{"formula": "orthorhombic ordered PdGe0.5Si0.5", "sg": "Pmn2_1", "xc": "DFT (r2SCAN)", "(ρλ)_max (worst transport axis) [×10⁻¹⁶ Ω m²]": 18.7}
{"formula": "rhombohedral KCa2AtO6", "sg": "R3", "xc": "DFT (r2SCAN)", "effective mass of electrons in the (001) plane [m0]": 1.1, "electron effective mass m_e* along the c direction [m0]": 1.1}
{"formula": "rhombohedral Ag6MoF12", "sg": "R-3", "xc": "DFT (r2SCAN)", "remark": "metallic, and in good metals electrons carry most of the heat", "B/G ratio": 9.26, "longitudinal sound velocity [km/s]": 2.94, "shear-wave speed c_s [km/s]": 0.90, "Debye sound velocity v_D [km/s]": 1.03, "Debye temperature θ_D [K]": 123, "κ_ph,min [W/m·K]": 0.42}
{"formula": "orthorhombic Ba2PtGa5", "sg": "Cmcm", "xc": "DFT (r2SCAN)", "width of the energy range where the principal components of Re ε differ in sign [eV]": 0.00, "average interband contribution to Im(ε) in the 800–2500 nm range": 44}